Calculated properties

one F atom on free-standing monolayer h-BN, six-atom hole of one ring (at its landing spot on the sheet) was studied in r2SCAN+rVV10, where its distance d from the membrane midplane equals 0.12 Å, its Bader charge q on the F atom equals -0.82 e, its PAW-sphere magnetic moment of F equals 0.05 μ_B, its nearest-neighbor distance from guest F to sheet B equals 1.34 Å, its largest shift in position of a sheet atom equals 0.32 Å and its net spin moment equals 1 μ_B.
Within r2SCAN+rVV10, Cs adatom on free-standing 1H-MoTe2 monolayer with a Mo monovacancy (where the adatom comes to rest) (remark: this method missed its lab check) is found to have a vertical distance from the sheet midplane of 4.78 Å.
one Mo atom on free-standing monolayer 1H-MoSe2 with two neighbouring empty Se columns (at the transition state for passing through) was studied in r2SCAN+rVV10, where its vertical distance from the sheet midplane equals 1.33 Å and its Hirshfeld spin moment of Mo equals 0.63 μ_B.
Within r2SCAN+rVV10, single H atom on free-standing graphene, divacancy with 4 rim C → O substitutions (at its landing spot on the sheet) is found to have a distance d from the membrane midplane of 1.40 Å, a Bader charge q on the H atom of 0.06 e, a PAW-sphere magnetic moment of H of 0.01 μ_B, a nearest-neighbor distance from guest H to sheet C of 1.11 Å, a largest shift in position of a sheet atom of 0.41 Å and a net spin moment of 0.99 μ_B.
one Br atom on free-standing monolayer h-BN with a six-atom hole (one ring) whose 6 rim atoms each carry one H (at the transition state for passing through) was studied in r2SCAN+rVV10, where its distance d from the membrane midplane equals 0.11 Å, its Bader charge q on the Br atom equals -0.52 e, its PAW-sphere magnetic moment of Br equals 0.11 μ_B, its nearest-neighbor distance from guest Br to sheet B equals 2.07 Å, its largest shift in position of a sheet atom equals 1.98 Å and its E_def(sheet) equals 2.61 eV.
a single Ne atom on a pristine freestanding 1H-MoTe2 monolayer (physisorbed configuration) was studied in r2SCAN+rVV10, where its distance d from the membrane midplane equals 5.04 Å, its Bader charge q on the Ne atom equals -0.01 e, its nearest-neighbor distance from guest Ne to sheet Te equals 3.78 Å, its largest shift in position of a sheet atom equals 0.00 Å and its net spin moment equals 0.00 μ_B.
Within r2SCAN+rVV10, Li on free-standing pristine 1L 1H-WSe2 under +6% biaxial strain (tensile) (where the adatom comes to rest) (remark: this method missed its lab check) is found to have a vertical distance from the sheet midplane of 3.02 Å.
Within r2SCAN+rVV10, one Pb atom on free-standing graphene with a six-atom hole (one ring) whose 6 rim atoms each carry one F (at the transition state for passing through) is found to have a vertical distance from the sheet midplane of 0.86 Å, a Pb Bader charge of 1.62 e, a Hirshfeld spin moment of Pb of 0.00 μ_B, a net magnetic moment (spin) of 0.0 μ_B, a shortest Pb-F distance of 2.07 Å and a shortest Pb-C distance of 2.21 Å.
one H atom on a suspended h-BN monolayer with a B-centred tetravacancy (the B and its three nearest neighbours removed) (at its landing spot on the sheet) was studied in r2SCAN+rVV10 (remark: bonds of the sheet break open), where its distance d from the membrane midplane equals 0.97 Å, its Bader charge q on the H atom equals -0.64 e, its PAW-sphere magnetic moment of H equals 0.03 μ_B, its nearest-neighbor distance from guest H to sheet B equals 1.21 Å, its largest shift in position of a sheet atom equals 0.44 Å and its net spin moment equals 1 μ_B.
single Ca atom on free-standing ML 1T-TiS2 with a top-bottom S vacancy pair at the shortest possible separation (at the saddle point for penetration through the sheet) was studied in r2SCAN+rVV10 (remark: the highest hop lies on one face, not in the crossing), where its vertical distance from the sheet midplane equals 1.92 Å, its Ca Bader charge equals 1.54 e, its shortest Ca-S distance equals 2.73 Å, its shortest Ca-Ti distance equals 3.12 Å and its sheet distortion energy (E_dist) equals 2.94 eV.
Within r2SCAN+rVV10, single Re atom on freestanding 1H-MoSe2 monolayer with two adjacent Se column vacancies (four Se atoms missing) (at the saddle point for penetration through the sheet) (remark: the saddle is unconfirmed) is found to have a vertical distance from the sheet midplane of 0.32 Å, a Re Bader charge of 0.10 e, a Hirshfeld spin moment of Re of 0.00 μ_B, a net magnetic moment (spin) of 1 μ_B, a shortest Re-Mo distance of 2.34 Å and a shortest Re-Se distance of 2.61 Å.
Within r2SCAN+rVV10, Li on free-standing pristine 1L 1H-MoS2 under +6% biaxial strain (tensile) (at the saddle point for penetration through the sheet) is found to have a vertical distance from the sheet midplane of 0.00 Å, a Li Bader charge of 0.82 e, a Hirshfeld spin moment of Li of 0.07 μ_B, a net magnetic moment (spin) of 3 μ_B, a shortest Li-Mo distance of 2.29 Å and a shortest Li-S distance of 2.42 Å.
single Cs atom on freestanding 1H-MoSe2 monolayer with two adjacent Se column vacancies (four Se atoms missing) (at the saddle point for penetration through the sheet) was studied in r2SCAN+rVV10, where its vertical distance from the sheet midplane equals 1.03 Å, its Cs Bader charge equals 0.68 e, its Hirshfeld spin moment of Cs equals 0.01 μ_B, its net magnetic moment (spin) equals 1 μ_B, its shortest Cs-Mo distance equals 2.99 Å and its shortest Cs-Se distance equals 3.14 Å.
one S atom on free-standing graphene with a six-atom hole (one ring) whose 6 rim atoms each carry one F (at the transition state for passing through) was studied in r2SCAN+rVV10, where its distance d from the membrane midplane equals 1.63 Å, its Bader charge q on the S atom equals -0.01 e, its PAW-sphere magnetic moment of S equals 0.00 μ_B, its nearest-neighbor distance from guest S to sheet C equals 1.75 Å, its largest shift in position of a sheet atom equals 1.96 Å and its E_def(sheet) equals 3.94 eV.
Within r2SCAN+rVV10, Ti on free-standing pristine 1L 1H-WSe2 under +2% biaxial strain (tensile) (where the adatom comes to rest) (remark: this method missed its lab check) is found to have a vertical distance from the sheet midplane of 3.16 Å.
Within r2SCAN+rVV10, Ca adatom on free-standing 1L 1H-MoSe2 with a MoSe6 nanopore (one Mo and all six Se bonded to it absent) (where the adatom comes to rest) (remark: this method missed its lab check) is found to have a vertical distance from the sheet midplane of 1.44 Å.